First-principles data

compound, system, functional, distance from Y to its nearest bonded O neighbour [angstrom], longest Y–O bond length [angstrom], distance from Y to its nearest bonded F neighbour [angstrom], longest Y–F bond length [angstrom]
"fluorinated bixbyite Y2O3(111), with 3.1 bridging F per nm²", surface Y atom (bonded to 4 O and 2 F; 1.0 Å below the surface's top heavy atom; one of 3 alike), r2SCAN+rVV10, 2.14, 2.36, 2.33, 2.43